First-principles data

When orthorhombic SiS2 is calculated with PBE+D3(BJ), the hole conductivity effective mass (directional harmonic mean) is 1.530 m_0.
We ran DFT-PBE on ScInAlGaO6 (#146) (1 + 1 superlattice) (remark: doubtful) and found that its hole conductivity effective mass (directional harmonic mean) is 2.563 m_0.